Simulation summary

Task: estimate the r2SCAN+rVV10 result for the etch step (*Ge)2(*GeI)GeI + Br(g) → (*Ge)2GeIBr + *GeI• (Br• breaking the Ge-Ge dimer bond) on Ge(100)-(2×1), with one I on each dimer atom (1.28 nm² cell) (remark: this method missed its lab check on barriers; its electronic state is in doubt; semilocal DFT tends to lower or remove radicals' barriers; the etchant has already bound at the start; the saddle may be that of another motion).
Answer: activation energy from an intermediate 0.25 eV

Task: estimate the r2SCAN+rVV10 result for the reaction O-H* + Ti(OMe)4 → O-Ti(OMe)3* + MeOH (first ligand exchange) on hydroxylated α-Al2O3(0001), with 15.3 bridging OH per nm² (calculated in a cell of 1.37 square nanometers) (remark: this method missed its lab check on barriers; a higher saddle may lie on the way).
Answer: activation energy from the adsorbed state 0.58 eV, ΔETS (vs. separated reactants) -0.84 eV, reverse energy barrier from the product state before desorption 0.78 eV and overall Ea (max. rise from any state to a later state, incl. desorption) 0.82 eV

Task: estimate the rev-vdW-DF2//r2SCAN+rVV10 result for the reaction N-H* + Ge(NMe2)4 → N-Ge(NMe2)3* + HNMe2 (first ligand exchange) on β-phase Si3N4(0001) at coverages of 6.0 NH2 nm⁻² and 6.0 NH nm⁻² (calculated in a cell of 1.50 square nanometers) (remark: r2SCAN+rVV10 missed its lab check on barriers).
Answer: activation energy from the adsorbed state 1.91 eV, ΔETS (vs. separated reactants) 1.25 eV, reverse energy barrier from the product state before desorption 1.85 eV and overall Ea (max. rise from any state to a later state, incl. desorption) 1.91 eV

Q: What does HSE06-D3(BJ)//r2SCAN+rVV10 give for the reaction H* + H* → H2(g) (recombinative desorption) at two bonded surface atoms (In-H and N-H) on otherwise clean InN(10-10) (1.61 nm² cell) (remark: r2SCAN+rVV10 missed its lab check on barriers)?
A: The activation energy barrier (Ea) is 2.53 eV and the energy barrier of the reverse surface reaction, from adsorbed products is 0.59 eV.

Q: What does r2SCAN+rVV10 give for the etch step (*Si)Ge(OH)3 + H(g) → *Si• + GeH(OH)3(g) (H• breaking the last Ge-Si back bond, from the Ge side) on Si(111):H (1 H per top Si) (computational cell spanning 1.15 nm² in the surface plane) (remark: this method missed its lab check on barriers; for an etchant aimed at that atom, though a free one may go elsewhere; no saddle was found; semilocal DFT tends to lower or remove radicals' barriers)?
A: The activation energy relative to the start of the reaction path is 0.00 eV and the overall Ea (max. rise from any state to a later one, incl. desorption) is 0.31 eV.

Task: estimate the HSE06-D3(BJ)//r2SCAN+rVV10 with a ωB97M-V cluster correction result for the reaction O-SiH2(OH)* + H2O → O-SiH(OH)2* + H2 (co-reactant's ligand exchange; following O-H* + SiH2(NEt2)2 → O-SiH2(NEt2)* + HNEt2 and then O-SiH2(NEt2)* + H2O → O-SiH2(OH)* + HNEt2; the grafted Si is bonded to one O of the surface) on (101) face of α-cristobalite (SiO2) bearing 4.9 single silanols (≡Si–OH) per square nanometre (calculated in a cell of 1.63 square nanometers) (remark: r2SCAN+rVV10 missed its lab check on barriers; a higher saddle may lie on the way).
Answer: activation energy from the adsorbed state 1.71 eV, ΔETS (vs. separated reactants) 0.95 eV and reverse energy barrier from the product state before desorption 2.24 eV

Q: What does r2SCAN+rVV10 give for the reaction Si-H* + InMe3 → Si-InMe2* + CH4 (ligand exchange on a hydrogen-ended surface) on 4H-SiC(0001), with one H on each top Si atom (0.98 nm² cell) (remark: not checked against measurements; on the hexagonally stacked one of this polytype's two terraces)?
A: The activation energy from the adsorbed state is 1.69 eV, the ΔETS (vs. separated reactants) is 1.27 eV, the reverse energy barrier from the product state before desorption is 2.35 eV and the overall Ea (max. rise from any state to a later state, incl. desorption) is 1.69 eV.

Q: What does ωB97M-V//r2SCAN+rVV10 give for the reaction O-H* + SiH3(NiPr2) → O-SiH3* + HNiPr2 (first ligand exchange) on hydroxylated bixbyite In2O3(111), with 3.4 bridging OH per nm² (1.78 nm² cell) (remark: r2SCAN+rVV10 missed its lab check on barriers; a barrierless path may exist; a lower path may exist; the saddle may be that of another motion)?
A: The activation energy from the adsorbed state is 0.37 eV, the energy of the transition state above the separated reactants is -0.48 eV and the energy barrier of the reverse surface reaction, from adsorbed products is 0.73 eV.

Q: What does RPBE//r2SCAN+rVV10 give for the reaction GeH4(g) + Cl* → GeH3* + HCl(g) (exchange with a surface group; the two bonds swap partners) at a surface Sn atom next to Ge on Cl-covered Ge(001)-2×1 (cell cross-section 2.56 nm² parallel to the surface) (remark: not checked against measurements)?
A: The activation energy from the adsorbed state is 1.74 eV, the energy of the transition state above the separated reactants is 2.07 eV, the energy barrier of the reverse surface reaction, from adsorbed products is 1.33 eV and the effective energy barrier including the desorption step (largest climb from any state to any later state) is 2.07 eV.

Q: What does r2SCAN+rVV10 give for the reaction O-H* + SiH2Cl2 → O-SiH2Cl* + HCl (first ligand exchange) on hydroxylated β-Ga2O3(010), with 5.8 terminal OH and 5.8 bridging OH per nm² (1.37 nm² cell) (remark: this method missed its lab check on barriers; a higher saddle may lie on the way; a lower path may exist; other bonds change too)?
A: The activation energy from an intermediate is 1.17 eV, the ΔETS (vs. separated reactants) is -0.19 eV, the backward barrier from an intermediate is 1.53 eV and the overall Ea (max. rise from any state to a later state, incl. desorption) is 1.51 eV.

Q: What does rev-vdW-DF2//r2SCAN+rVV10 give for the reaction WCl5 → WCl4* + Cl* (dissociative adsorption) on uncovered Cu(110) surface (cell cross-section 1.08 nm² parallel to the surface) (remark: r2SCAN+rVV10 missed its lab check on barriers)?
A: The activation energy from the adsorbed state is 0.16 eV, the energy of the transition state above the separated reactants is -2.92 eV and the backward reaction barrier is 0.03 eV.

Task: estimate the r2SCAN+rVV10 result for the etch step *Ir + *OH + HBr(g) → *Ir-Br + H2O(g) (HBr turning OH into H2O; once the site has reacted with 1 HBr) on clean IrO2(110) (simulation cell with a 1.20 nm² cross-section parallel to the surface) (remark: not checked against measurements; no saddle was found).
Answer: activation energy from the initial state 0.00 eV

Q: What does rev-vdW-DF2//r2SCAN+rVV10 give for the reaction Zn(C2H5)2(g) + NH2* → NH(ZnC2H5)* + C2H6(g) (exchange with a surface group; the two bonds swap partners) at a surface Ga atom on otherwise H-covered GaN(0001) (H on three top atoms in four, a neighbouring Ga bears H, 1.05 nm² cell) (remark: not checked against measurements; a barrierless path may exist; a higher saddle may lie on the way; the saddle covers only a later part of the step; the surface rearranged as it relaxed)?
A: The activation energy from the start of the reaction path is 1.51 eV, the energy of the transition state above the separated reactants is -0.55 eV and the effective energy barrier including the desorption step (largest climb from any state to any later state) is 1.51 eV.

Task: estimate the HSE06-D3(BJ)//r2SCAN+rVV10 result for the ligand transfer F* + SiCl4 → Cl* + SiFCl3, which hands Cl to the added Zr atom (originally bonded to 6 F; already with 1 Cl in place of as many F) on β-ZrF4(100) with one added ZrF4 unit (1.54 nm² cell) (remark: r2SCAN+rVV10 missed its lab check on barriers).
Answer: activation energy from the adsorbed state 0.74 eV, ΔETS (relative to the separated reactants) 0.16 eV, transition-state energy relative to the adsorbed products 0.85 eV and overall activation barrier including product desorption (maximum energy increase from any state to a subsequent one) 0.74 eV

Task: estimate the rev-vdW-DF2//r2SCAN+rVV10 result for the etch step (*Ge)2(*GeCl)SiCl + Cl(g) → (*Ge)2SiCl2 + *GeCl• (Cl• breaking the Si-Ge dimer bond, from the Si side) on Si0.5Ge0.5(100)-(2×1) with one Cl per dimer atom (Si site with initial d(Si–Cl) = 2.04 Å and d(Si–Ge) = 2.38, 2.39, 2.46 Å, 1.22 nm² supercell) (remark: r2SCAN+rVV10 missed its lab check on barriers; its electronic state is in doubt; one random arrangement of the alloy; semilocal DFT tends to lower or remove radicals' barriers).
Answer: activation energy from the initial state 0.07 eV and backward reaction barrier 0.14 eV

Q: What does rev-vdW-DF2//r2SCAN+rVV10 give for the reaction TiCl4 → TiCl3* + Cl* (dissociative adsorption) on uncovered Ir(111) surface (cell cross-section 1.02 nm² parallel to the surface) (remark: r2SCAN+rVV10 missed its lab check on barriers; a lower path may exist)?
A: The activation energy from the adsorbed state is 0.33 eV, the energy of the transition state above the separated reactants is -1.49 eV and the backward reaction barrier is 0.14 eV.

Q: What does r2SCAN+rVV10 give for the reaction O-H* + ZnEt2 → O-ZnEt* + C2H6 (first ligand exchange) on hydroxylated hexagonal La2O3(0001) at a coverage of 10.0 OH per nm² (cell cross-section 1.20 nm² parallel to the surface) (remark: this method missed its lab check on barriers)?
A: The activation energy from the adsorbed state is 0.84 eV, the energy of the transition state above the separated reactants is -0.44 eV, the energy barrier of the reverse surface reaction, from adsorbed products is 1.66 eV and the effective energy barrier including the desorption step (largest climb from any state to any later state) is 0.84 eV.

Q: What does HSE06-D3(BJ)//r2SCAN+rVV10 give for the etch step *ZrF + HF(g) → *ZrF-F + H (on 1 O), where F is shared with Zr (HF splitting its H-F bond; once the site has reacted with 1 HF) on bare m-ZrO2(-111) surface (simulation cell with a 1.33 nm² cross-section parallel to the surface) (remark: not checked against measurements; a higher saddle may lie on the way; the saddle covers only a later part of the step)?
A: The activation energy from the initial state is 0.13 eV, the ΔETS (relative to the separated reactants) is -1.38 eV and the overall barrier (largest rise from any state to a later one) is 0.13 eV.

Task: estimate the rev-vdW-DF2//r2SCAN+rVV10 result for the ligand transfer F* + Al(CH3)3 → CH3* + AlF(CH3)2, which hands CH3 to a top Hf atom (originally bonded to 5 F and 3 O; already with 1 CH3 in place of as many F) on fluorinated monoclinic HfO2(-111), with 18.3 F per nm² (1.31 nm² cell) (remark: r2SCAN+rVV10 missed its lab check on barriers; a higher saddle may lie on the way; a surface atom is also pulled from its site; the starting surface has a lower form; the surface is metastable, as it has a lower form).
Answer: activation energy from the adsorbed state 0.72 eV, ΔETS (relative to the separated reactants) 0.08 eV and transition-state energy relative to the adsorbed products 1.52 eV

Q: What does rev-vdW-DF2//r2SCAN+rVV10 give for the etch step COF2(g) → COF (on 1 As) + F (on 1 In) (COF2 breaking its C-F bond) on clean InAs(110) (simulation cell with a 1.57 nm² cross-section parallel to the surface) (remark: not checked against measurements; a higher saddle may lie on the way; the path starts from an adduct; the saddle covers only a later part of the step)?
A: The activation energy from the adsorbed state is 0.59 eV, the ΔETS (relative to the separated reactants) is 0.26 eV and the overall barrier (largest rise from any state to a later one) is 0.59 eV.

Task: estimate the r2SCAN+rVV10 result for the etch step HCl(g) → Cl (on 3 Pd) + H (on 3 Pd) (HCl breaking its H-Cl bond) on Pd (111) surface, no adsorbates (simulation cell with a 1.05 nm² cross-section parallel to the surface) (remark: not checked against measurements; no saddle was found; r2SCAN+rVV10's magnetism here may be an artefact).
Answer: activation energy from the initial state 0.00 eV